First-principles data

β-Si3N4(0001) bearing 6.0 NH2 groups and 6.0 NH groups per nm², reaction N-H* + AlMe2Cl → N-AlMeCl* + CH4 (first ligand exchange), in-plane supercell area 1.50 nm² by r2SCAN+rVV10 -> Bader atomic charge Q(N) of the reacting atom in the transition-state structure -1.88 e, Bader atomic charge Q(H) of the reacting atom in the transition-state structure 0.34 e, Bader atomic charge Q(Al) of the reacting atom in the transition-state structure 2.45 e, Bader atomic charge Q(C) of the reacting atom in the transition-state structure -0.59 e